First-principles data

Calculations on hydroxylated monoclinic HfO2(-111) with 2.3 terminal OH, 2.3 bridging OH and 2.3 H2O per nm², with CH4 adsorbed (coverage 0.76 per nm², intact) with r2SCAN+rVV10 yield a shortest nonbonded distance from adsorbate H to surface Hf of 2.77 Å and a largest change in C-H bond length on adsorption of 0.007 Å.